Relaxed structures from a DFT study of these cases:
- an O vacancy with 2 N in place of 2 O beside it near the interface of Al2O3 on Al0.25Ga0.75N(0001)
- an O vacancy near the interface of Al2O3 on Al0.25Ga0.75N(0001)

They can include metastable forms and reference structures, such as a clean host or a free molecule. Learned potentials proposed many of the starting structures, and made any amorphous part.

A periodic cell (Al71Ga56H4N77O76, charge +2), relaxed in HSE06:
284
Lattice="11.4785 0 0 -0.4415 11.47 0 -0.3357 -0.4538 23.5157" pbc="T T T"
N 3.471 0.892 0.021
N 5.561 3.185 0.062
N 2.518 4.016 0.119
N 10.935 4.803 0.125
N 7.821 5.496 0.091
N 0.792 10.099 0.077
N 0.342 1.691 0.212
N 8.711 2.402 0.177
N 4.691 6.298 0.22
N 6.898 8.596 0.207
N 6.517 0.167 0.331
N 1.716 7.093 0.299
N 3.921 9.332 0.257
N 9.098 10.93 0.344
N 10.02 7.849 0.359
Al 5.154 1.461 0.731
Ga 2.169 2.194 0.717
Ga 7.332 3.721 0.698
Ga 10.465 3.014 0.757
Ga 4.301 4.473 0.773
Ga 1.207 5.264 0.805
Ga 9.552 6.003 0.82
Ga 6.517 6.767 0.793
Ga 2.55 10.633 0.767
Ga 10.943 11.348 0.815
Al 8.264 0.721 0.893
Al 3.467 7.582 0.86
Ga 0.339 8.364 0.864
Ga 8.643 9.104 0.91
Al 5.638 9.841 0.865
N 5.152 1.399 2.684
N 2.135 2.18 2.704
N 10.5 2.979 2.717
N 7.38 3.738 2.717
N 4.295 4.501 2.741
N 2.536 10.676 2.735
N 8.221 0.688 2.777
N 1.222 5.313 2.767
N 9.589 6.022 2.795
N 6.502 6.806 2.768
N 3.381 7.572 2.754
N 0.374 8.318 2.812
N 8.701 9.102 2.833
N 5.636 9.899 2.76
N 10.929 11.38 2.765
Al 6.481 0.19 3.346
Al 3.422 0.941 3.336
Ga 8.723 2.479 3.345
Ga 5.613 3.198 3.309
Ga 2.528 3.983 3.341
Ga 0.35 1.706 3.353
Ga 10.938 4.752 3.374
Ga 7.811 5.513 3.37
Ga 4.726 6.291 3.357
Al 1.663 7.054 3.378
Ga 10.049 7.825 3.38
Ga 6.93 8.595 3.407
Ga 3.85 9.378 3.359
Ga 0.793 10.128 3.398
Ga 9.145 10.898 3.4
N 6.505 0.185 5.262
N 3.386 0.908 5.262
N 0.294 1.733 5.321
N 8.771 2.482 5.317
N 5.62 3.218 5.28
N 2.528 3.984 5.303
N 10.921 4.715 5.35
N 4.769 6.324 5.336
N 1.65 7.046 5.287
N 3.83 9.398 5.327
N 7.794 5.561 5.385
N 10.018 7.863 5.352
N 6.967 8.58 5.374
N 0.812 10.141 5.351
N 9.153 10.844 5.365
Ga 8.274 0.69 5.927
Ga 5.153 1.435 5.896
Ga 2.078 2.202 5.941
Al 10.49 2.967 5.948
Ga 7.387 3.703 5.867
Ga 4.298 4.505 5.886
Ga 1.219 5.262 5.947
Ga 9.636 6.05 5.88
Al 6.487 6.847 5.89
Ga 3.405 7.598 5.921
Ga 0.34 8.347 5.928
Al 8.706 9.1 5.949
Ga 5.621 9.881 5.936
Al 2.534 10.646 5.924
Ga 11.373 -0.07 5.956
N 4.257 4.489 7.838
N 6.504 6.835 7.84
N 2.556 10.62 7.832
N -0.076 -0.044 7.918
N 8.276 0.739 7.894
N 5.148 1.462 7.853
N 2.04 2.241 7.925
N 10.478 2.927 7.868
N 7.415 3.711 7.872
N 1.245 5.24 7.937
N 9.63 6.033 7.881
N 3.42 7.634 7.901
N 0.341 8.327 7.883
N 8.706 9.105 7.87
N 5.59 9.88 7.915
Ga 7.838 5.53 8.063
Ga 4.721 6.277 8.394
Ga 6.497 0.226 8.495
Ga 3.38 0.94 8.501
Al 0.312 1.699 8.53
Al 8.736 2.478 8.485
Ga 5.611 3.238 8.459
Al 2.554 3.974 8.491
Ga 10.921 4.718 8.513
Ga 1.652 7.059 8.506
Ga 10.056 7.836 8.496
Ga 6.941 8.628 8.536
Al 3.844 9.405 8.461
Ga 0.792 10.109 8.53
Ga 9.177 10.91 8.498
N 4.718 6.247 10.324
N 6.462 0.26 10.444
N 8.734 2.55 10.366
N 5.628 3.292 10.393
N 2.646 3.979 10.408
N 10.078 7.809 10.427
N 3.844 9.433 10.389
N 9.185 10.899 10.44
N 3.358 0.905 10.465
N 0.271 1.697 10.469
N 10.885 4.721 10.486
N 1.697 7.044 10.519
N 0.827 10.056 10.494
N 6.886 8.687 10.57
Ga 3.491 7.618 10.82
Ga 5.104 1.527 11.043
Al 10.434 2.943 11.045
Al 4.375 4.522 11.002
Ga 1.262 5.207 10.976
Ga 8.764 9.13 11.032
Al 5.553 10.016 11.011
Ga 8.272 0.728 11.063
Ga 2.052 2.223 11.059
Ga 7.374 3.73 11.119
Al 2.512 10.631 11.1
Ga -0.082 -0.154 11.161
Ga 9.707 6.098 11.188
Ga 6.293 6.933 11.16
Ga 0.353 8.284 11.199
N 7.703 5.664 11.426
H 8.38 0.678 12.596
O 4.886 4.714 12.738
N 8.552 6.06 12.695
O 4.986 7.46 12.664
O 5.246 10.259 12.732
O 7.266 3.096 12.844
O 1.145 4.985 12.776
O 9.175 8.983 12.826
O 4.64 1.934 12.878
O 1.786 2.398 12.945
O 10.347 2.896 12.853
O 2.499 10.774 12.87
O -0.255 10.777 12.965
O 0.205 7.838 13.074
Al 0.41 3.578 13.646
Al 5.64 3.241 13.71
Al 4.346 6.108 13.707
Al 8.38 7.674 13.658
Al 8.756 2.723 13.776
Al 5.417 8.832 13.755
Al 10.688 9.264 13.914
Al 3.98 11.025 13.899
Al 3.183 2.217 14.006
Al 0.867 6.346 13.974
O 2.702 6.513 14.111
Al 1.119 11.18 14.158
O 10.942 5.098 14.423
N 6.948 8.398 14.579
O 8.68 1.177 14.663
O 4.09 3.51 14.826
O 5.541 0.442 14.94
O 3.109 0.645 14.897
O 9.604 7.366 14.927
O 4.182 9.442 14.851
Al 9.265 5.517 14.979
O 0.445 0.766 15.098
O 8.889 3.806 15.11
O 0.75 9.642 15.065
O 9.507 10.117 15.145
O 6.577 2.85 15.2
Al 10.179 0.39 15.32
O 0.969 3.309 15.329
O 4.869 6.396 15.347
Al 7.072 1.054 15.521
O 7.529 5.757 15.722
Al 7.954 9.485 15.771
O 1.044 6.231 15.865
Al 2.837 6.458 15.965
Al 6.473 7.172 16.005
Al 0.073 4.752 16.192
Al 7.405 4.037 16.291
O 7.273 10.949 16.429
Al 4.621 0.818 16.483
Al 0.596 1.951 16.556
Al 4.326 3.913 16.563
O 2.619 8.122 16.637
Al 4.075 9.133 16.582
Al 1.044 9.03 16.69
O 10.338 1.361 16.761
O 9.988 5.653 16.786
Al 9.64 7.411 16.892
O 8.022 8.145 16.925
O 3.849 2.294 17.146
O 6.244 1.326 17.156
O 3.169 5.145 17.181
O 5.359 8.054 17.22
O 5.888 4.356 17.315
O 10.872 8.65 17.254
O 3.983 10.72 17.358
O -0.05 3.5 17.511
O 8.528 3.731 17.706
Al 7.236 0.216 17.988
O 1.559 1.33 17.975
Al 9.629 2.401 17.959
O 1.547 9.769 18.294
Al 9.081 5.228 18.609
O 8.548 1.092 18.65
Al 3.295 2.25 18.841
O 9.677 7.037 18.815
Al 5.053 7.601 18.924
Al 10.325 9.26 18.88
Al 1.56 -0.094 19.052
Al 5.853 4.542 19.119
Al 2.87 5.278 19.13
O 5.941 10.662 19.136
O -0.612 10.955 19.091
O 2.137 3.618 19.206
O 4.597 5.932 19.232
O 1.566 6.573 19.197
O 8.716 9.992 19.198
Al 0.315 3.398 19.323
O 3.718 8.737 19.257
Al 4.118 10.572 19.279
O 10.606 2.09 19.443
O 3.402 0.521 19.484
O 10.64 4.833 19.525
Al 1.903 8.368 19.488
Al 9.897 0.418 19.58
O 4.793 3.159 19.579
O 7.511 5.105 19.607
Al -0.252 6.592 19.721
Al 7.155 9.54 19.731
O 6.478 7.977 19.819
O 0.063 8.439 19.931
O 1.569 -0.371 20.99
O 2.992 5.103 21.147
O 0.546 3.541 21.214
O 3.957 10.52 21.209
O 9.313 0.534 21.295
O 6.703 1.994 21.261
O 2.01 8.553 21.316
O 3.375 2.209 21.44
Al 5.208 2.843 21.436
O 5.754 4.694 21.414
Al 3.15 0.378 21.55
O 8.92 3.761 21.494
Al 7.567 5.042 21.528
O 10.78 6.3 21.471
O 7.26 9.643 21.498
O 7.998 6.837 21.633
O 4.796 7.559 21.606
Al 0.452 9.512 21.634
Al 2.235 3.592 21.738
Al 10.58 4.463 21.711
O 10.025 9.2 21.667
Al 8.321 2.037 21.795
Al 6.599 7.981 21.773
Al 4.423 5.82 21.861
Al 3.628 8.906 21.902
Al 9.599 7.47 22.05
Al 8.747 10.398 22.038
H -0.004 1.215 22.709
H 6.211 -0.303 22.823
H 1.357 6.665 22.795

A periodic cell (Al71Ga56H4N77O76, charge +1, net moment 1 μB), relaxed in HSE06:
284
Lattice="11.4785 0 0 -0.4415 11.47 0 -0.3357 -0.4538 23.5157" pbc="T T T"
N 3.477 0.89 0.022
N 5.566 3.182 0.056
N 2.521 4.013 0.119
N 10.939 4.798 0.124
N 7.827 5.495 0.079
N 0.796 10.093 0.075
N 0.347 1.685 0.214
N 8.715 2.399 0.17
N 4.696 6.294 0.216
N 6.906 8.595 0.2
N 6.523 0.163 0.334
N 1.721 7.087 0.299
N 3.929 9.329 0.259
N 9.104 10.927 0.343
N 10.025 7.847 0.354
Al 5.161 1.459 0.734
Ga 2.174 2.19 0.722
Ga 7.337 3.719 0.697
Ga 10.468 3.008 0.762
Ga 4.308 4.468 0.776
Ga 1.21 5.258 0.813
Ga 9.556 5.999 0.82
Ga 6.524 6.765 0.79
Ga 2.555 10.627 0.769
Ga 10.948 11.34 0.819
Al 8.271 0.719 0.896
Al 3.473 7.575 0.863
Ga 0.342 8.356 0.868
Ga 8.649 9.099 0.915
Al 5.648 9.834 0.871
N 5.157 1.386 2.684
N 2.141 2.167 2.704
N 10.505 2.966 2.717
N 7.385 3.723 2.702
N 4.302 4.488 2.741
N 2.539 10.662 2.734
N 8.228 0.675 2.777
N 1.226 5.298 2.768
N 9.597 6.008 2.781
N 6.508 6.793 2.753
N 3.387 7.556 2.754
N 0.378 8.302 2.812
N 8.708 9.084 2.835
N 5.645 9.882 2.762
N 10.936 11.363 2.765
Al 6.488 0.173 3.346
Al 3.427 0.926 3.34
Ga 5.625 3.186 3.319
Ga 2.533 3.971 3.348
Ga 0.354 1.692 3.358
Ga 8.724 2.47 3.355
Ga 10.938 4.742 3.389
Ga 7.817 5.498 3.37
Ga 4.74 6.278 3.366
Al 1.668 7.038 3.384
Ga 10.054 7.801 3.395
Ga 6.938 8.571 3.42
Ga 3.855 9.362 3.36
Ga 0.797 10.108 3.408
Ga 9.152 10.881 3.403
N 6.511 0.158 5.254
N 3.389 0.883 5.262
N 0.301 1.707 5.32
N 8.775 2.463 5.319
N 5.633 3.198 5.282
N 2.528 3.965 5.305
N 7.799 5.533 5.337
N 4.785 6.302 5.339
N 1.655 7.022 5.287
N 3.833 9.376 5.321
N 10.921 4.696 5.354
N 10.024 7.825 5.358
N 6.977 8.546 5.384
N 0.816 10.11 5.358
N 9.163 10.818 5.363
Ga 8.28 0.666 5.919
Ga 5.161 1.412 5.891
Ga 2.084 2.181 5.946
Al 10.497 2.946 5.948
Ga 7.403 3.712 5.908
Ga 4.304 4.482 5.884
Ga 9.601 6.01 5.93
Al 6.521 6.793 5.931
Ga 3.412 7.572 5.921
Ga 0.341 8.31 5.949
Al 8.723 9.068 5.95
Ga 5.625 9.851 5.929
Al 2.539 10.618 5.933
Ga 11.381 -0.096 5.963
Ga 1.216 5.244 5.963
N 5.147 1.421 7.843
N 4.256 4.461 7.832
N 2.558 10.584 7.84
N -0.065 -0.076 7.924
N 8.284 0.686 7.879
N 2.048 2.212 7.928
N 10.494 2.891 7.862
N 7.426 3.669 7.868
N 1.252 5.219 7.949
N 9.617 5.987 7.881
N 6.523 6.789 7.853
N 3.421 7.609 7.886
N 0.348 8.286 7.907
N 8.734 9.07 7.869
N 5.587 9.849 7.903
Ga 5.617 3.202 8.428
Ga 7.849 5.472 8.441
Ga 4.715 6.258 8.373
Ga 6.501 0.19 8.484
Ga 3.383 0.904 8.502
Al 0.321 1.668 8.536
Al 8.748 2.426 8.452
Al 2.557 3.949 8.497
Ga 10.918 4.696 8.523
Ga 10.063 7.766 8.52
Ga 6.954 8.607 8.47
Al 3.845 9.363 8.48
Ga 0.795 10.068 8.547
Ga 9.19 10.872 8.5
Ga 1.679 7.036 8.552
N 8.772 2.445 10.335
N 4.731 6.224 10.312
N 6.468 0.206 10.432
N 5.596 3.224 10.367
N 2.646 3.959 10.414
N 7.791 5.482 10.421
N 3.851 9.4 10.394
N 9.2 10.852 10.445
N 3.353 0.867 10.468
N 0.288 1.655 10.479
N 10.886 4.679 10.493
N 10.075 7.724 10.465
N 6.911 8.64 10.548
N 0.827 10.007 10.513
N 1.747 7.021 10.559
Ga 6.472 6.795 10.74
Ga 7.388 3.647 10.928
Ga 5.102 1.477 11.021
Al 10.45 2.905 11.039
Al 4.384 4.5 10.981
Ga 1.246 5.19 10.981
Ga 3.562 7.596 10.993
Ga 8.796 9.079 11.025
Al 5.555 9.966 11.01
Ga 8.281 0.668 11.056
Ga 2.062 2.202 11.062
Al 2.516 10.591 11.105
Ga -0.069 -0.195 11.173
Ga 9.54 5.978 11.168
Ga 0.352 8.216 11.217
H 8.305 0.67 12.595
O 4.893 4.748 12.716
O 4.645 7.52 12.691
O 5.241 10.236 12.73
O 7.322 3.284 12.759
O 1.141 4.989 12.784
O 9.184 9.001 12.83
O 4.684 1.959 12.859
O 10.363 2.905 12.856
O 2.504 10.787 12.879
O 1.814 2.401 12.957
N 8.832 6.105 12.993
O -0.251 10.771 12.989
O 0.227 7.84 13.111
Al 5.68 3.301 13.645
Al 0.431 3.581 13.656
Al 4.282 6.094 13.727
Al 8.389 7.763 13.736
Al 5.332 8.79 13.747
Al 8.752 2.791 13.757
Al 3.995 11.027 13.895
Al 3.234 2.226 13.987
Al 0.845 6.344 14.005
Al 10.69 9.248 13.959
O 2.649 6.41 14.23
Al 1.123 11.19 14.161
O 10.976 5.127 14.462
O 8.688 1.228 14.636
N 6.905 8.431 14.573
O 4.125 3.531 14.807
O 5.556 0.463 14.918
O 3.136 0.667 14.904
Al 9.276 5.583 14.898
O 4.16 9.473 14.874
O 9.672 7.515 14.991
O 0.456 0.793 15.094
O 6.635 2.886 15.12
O 8.927 3.857 15.104
O 0.752 9.666 15.096
O 9.482 10.164 15.145
Al 10.182 0.429 15.293
O 4.906 6.421 15.318
O 0.964 3.337 15.353
Al 7.079 1.092 15.492
O 7.548 5.805 15.688
Al 7.93 9.529 15.78
O 0.975 6.288 15.975
Al 2.756 6.462 16.038
Al 6.462 7.192 15.99
Al 0.032 4.779 16.221
Al 7.439 4.079 16.251
Al 4.612 0.839 16.449
O 7.258 10.997 16.426
Al 4.334 3.935 16.544
Al 0.595 1.97 16.554
Al 4.069 9.152 16.594
O 2.615 8.142 16.671
Al 1.037 9.049 16.716
O 10.336 1.375 16.755
O 9.947 5.697 16.806
Al 9.643 7.465 16.898
O 8.008 8.183 16.927
O 6.237 1.382 17.121
O 3.842 2.318 17.128
O 3.178 5.151 17.197
O 5.354 8.069 17.22
O 5.904 4.372 17.28
O 10.868 8.701 17.29
O 3.989 10.75 17.357
O -0.078 3.511 17.521
O 8.526 3.747 17.694
Al 7.213 0.272 17.975
O 1.556 1.347 17.98
Al 9.632 2.422 17.953
O 1.561 9.793 18.314
O 8.541 1.117 18.647
Al 9.089 5.26 18.58
Al 3.284 2.263 18.82
O 9.685 7.088 18.84
Al 5.061 7.616 18.921
Al 10.314 9.265 18.919
Al 1.556 -0.077 19.066
Al 5.864 4.551 19.088
Al 2.881 5.283 19.15
O 5.936 10.707 19.131
O -0.612 10.966 19.118
O 2.13 3.629 19.204
O 4.61 5.944 19.228
O 1.582 6.587 19.21
O 8.711 10.022 19.215
Al 0.307 3.414 19.327
O 3.73 8.756 19.258
Al 4.114 10.595 19.273
O 10.6 2.103 19.446
O 3.401 0.542 19.487
O 10.642 4.86 19.514
Al 1.918 8.384 19.496
Al 9.888 0.43 19.575
O 4.791 3.179 19.561
O 7.515 5.124 19.59
Al -0.243 6.609 19.728
Al 7.143 9.581 19.732
O 6.481 8.009 19.815
O 0.082 8.455 19.951
O 1.577 -0.36 21.001
O 3.002 5.106 21.145
O 6.708 2.009 21.246
O 0.548 3.558 21.212
O 3.965 10.534 21.208
O 9.31 0.544 21.294
O 2.027 8.564 21.323
O 3.384 2.221 21.442
Al 5.212 2.855 21.428
O 5.76 4.699 21.412
O 8.924 3.77 21.486
Al 7.571 5.049 21.518
O 10.788 6.307 21.476
O 7.25 9.665 21.502
Al 3.158 0.389 21.555
O 8.001 6.846 21.623
O 4.805 7.564 21.602
Al 0.461 9.516 21.636
Al 2.238 3.597 21.741
Al 10.581 4.471 21.72
O 10.021 9.206 21.66
Al 8.323 2.046 21.792
Al 6.606 7.993 21.767
Al 4.433 5.825 21.862
Al 3.642 8.916 21.905
Al 9.601 7.475 22.047
Al 8.748 10.407 22.037
H 0 1.208 22.71
H 6.218 -0.312 22.825
H 1.36 6.658 22.796

A periodic cell (Al71Ga56H4N77O76, charge +1, net moment 1 μB), relaxed in HSE06:
284
Lattice="11.4785 0 0 -0.4415 11.47 0 -0.3357 -0.4538 23.5157" pbc="T T T"
N 3.47 0.895 0.024
N 5.559 3.187 0.056
N 2.516 4.018 0.12
N 10.933 4.801 0.121
N 7.82 5.499 0.08
N 0.791 10.098 0.08
N 0.337 1.69 0.215
N 8.707 2.402 0.173
N 4.688 6.299 0.217
N 6.899 8.601 0.2
N 6.513 0.167 0.337
N 1.711 7.091 0.304
N 3.922 9.331 0.261
N 9.096 10.933 0.343
N 10.018 7.852 0.355
Al 5.152 1.465 0.737
Ga 2.163 2.195 0.721
Ga 7.328 3.723 0.699
Ga 10.457 3.014 0.765
Ga 4.301 4.472 0.778
Ga 1.2 5.261 0.814
Ga 9.549 6.003 0.818
Ga 6.516 6.77 0.791
Ga 2.549 10.631 0.771
Ga 10.939 11.346 0.822
Al 8.26 0.723 0.898
Al 3.462 7.579 0.865
Ga 0.333 8.361 0.873
Ga 8.641 9.104 0.914
Al 5.638 9.838 0.874
N 5.138 1.393 2.686
N 2.119 2.171 2.704
N 10.481 2.972 2.721
N 7.364 3.728 2.703
N 4.282 4.492 2.743
N 2.52 10.666 2.736
N 8.208 0.681 2.78
N 1.203 5.302 2.772
N 9.574 6.013 2.779
N 6.486 6.798 2.754
N 3.365 7.56 2.757
N 0.356 8.306 2.817
N 8.687 9.089 2.834
N 5.624 9.886 2.765
N 10.915 11.37 2.767
Al 6.467 0.178 3.348
Al 3.405 0.931 3.339
Ga 5.605 3.193 3.324
Ga 2.512 3.974 3.346
Ga 0.331 1.698 3.359
Ga 8.7 2.477 3.362
Ga 10.911 4.748 3.391
Ga 7.795 5.502 3.372
Ga 4.718 6.283 3.368
Al 1.645 7.042 3.387
Ga 10.027 7.803 3.398
Ga 6.917 8.576 3.42
Ga 3.834 9.365 3.364
Ga 0.775 10.115 3.406
Ga 9.129 10.885 3.406
N 6.48 0.163 5.257
N 3.358 0.889 5.26
N 0.266 1.714 5.322
N 8.737 2.473 5.327
N 5.604 3.205 5.288
N 2.497 3.967 5.303
N 7.763 5.54 5.336
N 4.75 6.307 5.342
N 1.621 7.027 5.294
N 3.801 9.379 5.329
N 10.877 4.703 5.357
N 9.982 7.827 5.36
N 6.944 8.55 5.38
N 0.781 10.118 5.355
N 9.128 10.823 5.365
Ga 8.247 0.675 5.923
Ga 5.13 1.419 5.891
Ga 2.049 2.183 5.944
Ga 7.37 3.728 5.928
Ga 4.271 4.487 5.886
Ga 1.174 5.239 5.95
Ga 9.553 6.014 5.948
Al 6.487 6.8 5.933
Ga 3.38 7.574 5.925
Ga 0.295 8.321 5.936
Ga 5.598 9.854 5.932
Al 2.503 10.626 5.926
Ga 11.344 -0.09 5.965
Al 10.459 2.952 5.954
Al 8.682 9.074 5.958
N 5.107 1.426 7.841
N 4.213 4.465 7.834
N 6.472 6.8 7.843
N 2.512 10.593 7.833
N -0.109 -0.071 7.926
N 8.244 0.699 7.883
N 2.005 2.213 7.925
N 10.449 2.895 7.868
N 7.384 3.695 7.892
N 1.193 5.205 7.932
N 9.549 5.992 7.905
N 3.371 7.61 7.911
N 0.283 8.302 7.89
N 8.68 9.079 7.874
N 5.552 9.852 7.904
Ga 5.576 3.206 8.434
Ga 4.695 6.253 8.38
Al 3.808 9.385 8.447
Ga 6.463 0.196 8.479
Ga 3.343 0.912 8.499
Al 0.277 1.673 8.538
Al 8.701 2.441 8.464
Al 2.511 3.95 8.488
Ga 10.855 4.7 8.529
Ga 7.769 5.51 8.512
Ga 1.586 7.024 8.484
Ga 10.002 7.777 8.524
Ga 6.908 8.592 8.511
Ga 0.749 10.075 8.544
Ga 9.144 10.877 8.508
N 8.722 2.461 10.347
N 4.649 6.227 10.329
N 6.423 0.21 10.422
N 5.548 3.226 10.37
N 2.594 3.954 10.402
N 3.803 9.399 10.385
N 3.314 0.864 10.466
N 0.246 1.66 10.481
N 10.821 4.687 10.504
N 7.671 5.541 10.499
N 1.616 7.006 10.487
N 10.01 7.735 10.468
N 6.867 8.654 10.544
N 0.786 10.009 10.511
N 9.16 10.864 10.456
Ga 3.398 7.582 10.705
Ga 7.337 3.676 10.944
Ga 5.065 1.476 11.018
Al 10.406 2.909 11.044
Al 4.326 4.49 10.988
Ga 1.186 5.176 10.965
Ga 6.319 6.857 11.031
Ga 8.739 9.091 11.039
Al 5.528 9.962 10.989
Ga 8.233 0.678 11.06
Ga 2.023 2.198 11.058
Al 2.473 10.594 11.11
Ga -0.108 -0.189 11.184
Ga 9.462 5.994 11.182
Ga 0.278 8.226 11.207
H 8.244 0.663 12.6
O 4.892 4.707 12.711
O 5.232 7.398 12.703
O 5.258 10.228 12.713
O 7.313 3.274 12.767
O 1.2 4.983 12.776
O 9.191 9.015 12.841
O 4.68 1.925 12.867
O 10.361 2.91 12.86
O 2.514 10.776 12.883
O 1.812 2.386 12.954
N 8.837 6.125 13.032
O -0.245 10.777 12.999
O 0.242 7.844 13.093
Al 0.441 3.591 13.649
Al 5.68 3.267 13.652
Al 4.428 6.127 13.689
Al 8.749 2.8 13.764
Al 8.428 7.784 13.784
Al 5.493 8.825 13.752
Al 4.02 11.008 13.886
Al 3.229 2.215 13.992
Al 0.939 6.359 13.962
Al 10.713 9.244 13.974
O 2.778 6.548 14.082
Al 1.14 11.186 14.164
O 11.02 5.131 14.44
O 8.711 1.231 14.635
N 6.992 8.481 14.668
O 4.144 3.503 14.814
O 4.23 9.43 14.838
O 5.589 0.437 14.92
O 3.163 0.65 14.91
Al 9.335 5.591 14.91
O 9.732 7.542 15.009
O 0.49 0.792 15.108
O 6.659 2.881 15.126
O 8.938 3.876 15.099
O 0.784 9.659 15.095
O 9.531 10.179 15.176
Al 10.213 0.446 15.293
O 1.007 3.329 15.335
O 4.909 6.414 15.359
Al 7.105 1.086 15.502
O 7.591 5.832 15.732
O 1.123 6.251 15.857
Al 2.911 6.484 15.948
Al 8.002 9.551 15.853
Al 6.511 7.217 16.037
Al 0.12 4.791 16.193
Al 7.463 4.091 16.251
Al 4.627 0.834 16.441
Al 4.356 3.922 16.548
O 7.306 11.021 16.461
Al 0.626 1.982 16.557
O 2.666 8.143 16.647
Al 4.117 9.155 16.571
O 10.361 1.403 16.749
Al 1.089 9.047 16.713
O 10.041 5.705 16.785
Al 9.693 7.459 16.913
O 8.072 8.199 16.992
O 6.246 1.382 17.122
O 3.857 2.309 17.131
O 3.213 5.159 17.176
O 5.39 8.081 17.238
O 5.929 4.364 17.282
O -0.553 8.684 17.303
O 4.012 10.742 17.346
O -0.018 3.532 17.512
O 8.562 3.77 17.689
Al 7.228 0.296 17.997
O 1.581 1.352 17.986
Al 9.655 2.436 17.952
O 1.589 9.793 18.317
Al 9.11 5.262 18.596
O 8.56 1.142 18.659
Al 3.303 2.263 18.823
O 9.707 7.067 18.84
Al 5.074 7.619 18.935
Al 10.344 9.283 18.912
Al 1.581 -0.075 19.064
Al 5.879 4.551 19.089
Al 2.897 5.292 19.118
O 5.954 10.711 19.137
O -0.591 10.98 19.104
O 2.156 3.638 19.199
O 4.626 5.945 19.223
O 1.592 6.593 19.201
O 8.737 10.033 19.222
Al 0.337 3.422 19.321
O 3.744 8.755 19.271
Al 4.13 10.592 19.274
O 10.63 2.112 19.436
O 3.421 0.539 19.486
O 10.659 4.854 19.526
Al 1.931 8.386 19.502
Al 9.91 0.444 19.578
O 4.81 3.176 19.561
O 7.529 5.122 19.595
Al -0.226 6.609 19.734
Al 7.165 9.581 19.728
O 6.497 8.012 19.82
O 0.092 8.461 19.955
O 1.588 -0.361 20.999
O 3.009 5.111 21.143
O 6.71 2.006 21.248
O 0.561 3.559 21.21
O 3.973 10.535 21.214
O 9.327 0.554 21.296
O 2.032 8.563 21.328
O 3.388 2.223 21.438
Al 5.217 2.858 21.428
O 5.765 4.702 21.413
O 8.928 3.771 21.486
Al 7.574 5.052 21.524
O 10.795 6.312 21.479
O 7.262 9.669 21.499
Al 3.165 0.39 21.558
O 8.006 6.849 21.626
O 4.811 7.566 21.6
Al 0.467 9.519 21.641
Al 2.247 3.605 21.742
Al 10.588 4.47 21.711
O 10.028 9.211 21.664
Al 8.325 2.049 21.795
Al 6.612 7.999 21.769
Al 4.436 5.828 21.863
Al 3.648 8.918 21.908
Al 9.606 7.48 22.048
Al 8.755 10.414 22.037
H -0.013 1.215 22.712
H 6.207 -0.308 22.829
H 1.348 6.662 22.8
